monoclinic Ta₂Nb₅V₅ intermetallic (space group P2/m, #10) by DFT-PBEsol -> formation energy 0.1 eV/atom
orthorhombic cesium potassium chloride CsK₂Cl₃ (space group Immm, #71), (010)-oriented surface, 6.6 Å slab by PET-MAD-S 1.6 (machine-learned potential) -> surface energy 0.1 J/m2
orthorhombic calcium magnesium manganese selenide CaMg₂MnSe₄ (space group Fmmm, #69), neutral Ca vacancy, pure-element reservoirs, 32-atom supercell by DFT (LDA) (remark: doubtful: it includes the strain energy of another functional's geometry) -> formation energy 4.6 eV
triclinic hafnium titanium nitride HfTi₂N₃ (space group P-1, #2), neutral Ti vacancy (site 2 of 2), supercell of 24 atoms by hybrid DFT (HSE06) -> density of states within about 0.4 eV of the Fermi level 0.270 states/eV per atom
monoclinic manganese nitride Mn₆N (space group C2/m, #12) by SCAN -> density of states within about 0.4 eV of the Fermi level 1.107 states/eV per atom
tetragonal magnesium rhodium germanide MgRh₄Ge₆ (space group I-42m, #121), (001)-oriented surface, 4.5 Å slab by DFT (r2SCAN) (remark: doubtful) -> density of states within about 0.2 eV of the Fermi level 0.651 states/eV per atom
tetragonal barium iron phosphide BaFeP (space group P4/nmm, #129), (100)-oriented surface, 5.7 Å slab by PBEsol+DMFT -> largest lasting moment of a d shell in the paramagnet 1.741 μB, largest instantaneous moment of a d shell 2.252 μB, mass enhancement of the quasiparticles 3.349
AlB2-type titanium diboride (space group P6/mmm, #191) by optB88-vdW -> density of states within about 0.4 eV of the Fermi level 0.145 states/eV per atom
W (space group Pm-3n), Fe substituting for W (12-fold site), 1 in 32 by DFT (r2SCAN) -> lattice constant a 5.039 Å, mean distance from the doped site to its 12 nearest neighbours 2.787 Å, change in volume per atom -0.913 %
V4Al3 (space group I4/mmm), (100) surface, 7.8 Å film by DFT (LDA) -> calculated band gap 0.0 eV
rhombohedral CoCuSn₆ intermetallic (space group R-3, #148), (10-10)-oriented surface, 3.5 Å slab by hybrid DFT (HSE06) -> work function 4.4 eV
monoclinic PNO (space group Cc, #9), As-for-N substitution, 6.25% As-doped by DD-r2SCANH -> calculated widest gap near the Fermi level 6.266 eV, calculated gap between filled and empty levels 6.266 eV
triclinic AlGa₅N₅P (space group P1, #1) by DFT (r2SCAN) -> hole mass (harmonic mean over directions) 0.565 m_e, median energy of the optical transitions 7.017 eV, energy of mixing from Al6N5P and Ga6N5P in the R3 structure 4.114 meV/atom
NiNb2S6 (space group C2/m) by rVV10 (remark: without LO-TO splitting) -> highest zone-center phonon 385 cm-1
orthorhombic In₈P₆AsSb (space group Amm2, #38) by PBEsol+D3 -> calculated gap between filled and empty levels 0.046 eV
monoclinic calcium gallium iodide CaGaI₃ (space group C2/m, #12), neutral Ga vacancy, pure-element reservoirs, 30-atom supercell by hybrid DFT (HSE06) (remark: doubtful: it includes the strain energy of another functional's geometry) -> formation energy 1.2 eV